Computed values

When Nb1 Se2 Te6 W3 (Pm, no. 6) is calculated with PBE+D3(BJ), the avg. NN distance at the Nb site (8 neighbors) is 2.780 Å. When W3Nb (P2/m) is calculated with DFT (PBE), the avg. NN distance at the Nb site (8 neighbors) is 2.780 Å. When intermetallic NbW₇ (P2/m, no. 10) is calculated with DFT (PBEsol), the avg. NN distance at the Nb site (8 neighbors) is 2.754 Å. We ran DFT (PBEsol) on hafnium zirconium niobium oxide (HfZr₂NbO₈) (P2/m, no. 10) and found that its avg. NN distance at the Nb site (8 neighbors) is 2.154 Å.